First-principles data

- Si4O5N2/Si(001), Si atom (bonded to 1 O at 1.62 Å, 2 N at 1.70 to 1.78 Å and 1 Cl at 2.07 Å; bonded to the added Cl; 4.1 Å into the amorphous Si4O5N2 from the interface) at a Si dangling bond (backed by two N and one O) with added Cl (charge 0; 4.2 Å into the amorphous Si4O5N2 from the interface) in a stack: HSE (remark: one small model of the interface) q_IAO(Si) in the ground state 1.52 e
- HfO2/Si(001), Si atom (bonded to 1 O at 1.74 Å and 2 Si at 2.42 to 2.43 Å; 0.0 Å from the defect's centre; 0.1 Å into the Si from the interface) at a Si dangling bond (backed by two Si and one O) (charge -1; 0.1 Å into the Si from the interface) in a stack: HSE (remark: one small model of the interface) q_IAO(Si) in the ground state 0.19 e